Simulation summary

| crystal | symmetry | system | theory | remark | formation energy [eV/atom] | experiment |
|---|---|---|---|---|---|---|
| Ta2Mo3S5Se5 | Cm | sheet, 1 layer | rVV10 | - | -0.7 | - |
| monoclinic ZnMoO4 (zinc molybdate) | P2_1/c, No. 14 | - | BLYP | - | -2.0 | ZnMoO4 (P-1): formation enthalpy = -1139.7 kJ/mol |
| tetragonal intermetallic FeCo4Al5 | P4/mmm, No. 123 | - | TM | doubtful: it includes the strain energy of another functional's geometry | -0.6 | - |
| orthorhombic intermetallic Ti3Ru | Immm, No. 71 | - | LDA | - | -0.4 | - |